Calculated properties

Compound & Case & Functional & Remark & NQCC C_Q for ¹⁷O [MHz] \\
\hline
reduced-density amorphous InGaZnO₄ (ρ = 5.24 g cm⁻³) & O atom (bonded to 2 In and 2 Ga; 3.19 Å from the defect) at an O vacancy (charge +2; the missing O was bonded to 1 In and 2 Ga; nearest metals Ga at 1.9 Å, Ga at 2.2 Å, In at 2.7 Å, Ga at 3.2 Å and Zn at 3.5 Å) & HSE06 on r²SCAN geometries & such values missed their lab check; a learned potential made the glass & 2.98 \\